First-principles data

1. C1 N3 Nb4 (#164): DFT-PBEsol V/N 10.8 A^3/atom
2. Al3 N2 P1 (#36), -3% uniaxial strain parallel to [001]: CHGNet 0.3.0 (machine-learned potential) V/N 13.1 A^3/atom